DFT results

According to r2SCAN+rVV10, an unsupported (111) nanosheet comprising 5 cationic layers of orthorhombic Pca21-HfO2 (polar axis c, at -1.5% biaxial strain, with 1 × (OH⁻ added on the positive face and H⁺ added on the negative face) per 44 Å² cell) (remark: not checked against measurements) has a deviation of the cation interplanar spacing d_1,2 from its bulk value (planes indexed from the surface with positive polarization charge) of 0.2 %, a deviation of the cation interplanar spacing d_2,3 from its bulk value (planes indexed from the surface with positive polarization charge) of -0.2 %, a deviation of the cation interplanar spacing d_3,4 from its bulk value (planes indexed from the surface with positive polarization charge) of 0.2 % and a deviation of the cation interplanar spacing d_4,5 from its bulk value (planes indexed from the surface with positive polarization charge) of -0.3 %.